Simulation summary

## Ru (P63/mmc), jump of one solute Pt atom into a neighboring Ru vacancy, 2.64 Å jump with fractional vector 0.33, 0.67, 0.5
RPBE + a wind-force scattering model results
remark: the same calculation in r2SCAN missed its lab check; its sign is often wrong in transition metals
wind effective charge–resistivity product K for current along the hop direction (negative if the atom is pushed with the electrons): 28 μΩ-cm